{"formula": "Si substituting for C close to the interface between SiO2 and 4H-SiC(11-20)", "case": "6.8 Å into the 4H-SiC from interface 1, at a site bonded to 4 Si", "xc": "r²SCAN", "remark": "one site in one model; shallow levels aren't counted", "lowest-formation-energy charge state with the Fermi level at the valence band edge of 4H-SiC [e]": 1, "thermodynamically stable charge state with the Fermi level at the 4H-SiC CBM [e]": 0.00}